Computed values

r²SCAN+rVV10 predicts that a BiSn₃Se₆(001) slab (space group #11) (outermost layer Se, subsurface Sn) has a work function of 5.47 eV.
r2SCAN meta-GGA predicts that a TiSn₇O₁₆(100) slab (space group #71) (outermost layer 4 O, subsurface TiSn₇O₈) has a calculated gap at face of 1.44 eV.